Simulation summary

Calculations on monoclinic Sn<sub>2</sub>Pb<sub>3</sub>Cd<sub>5</sub>Se<sub>4</sub>Te<sub>6</sub> in C2 with DFT-LDA (remark: doubtful: it includes the strain energy of another functional's geometry) yield a mixing energy relative to Pb<sub>4</sub>SnSe<sub>2</sub>Te<sub>3</sub> and Cd<sub>4</sub>SnSe<sub>2</sub>Te<sub>3</sub> in the Imm2 structure of 30.93 meV/atom.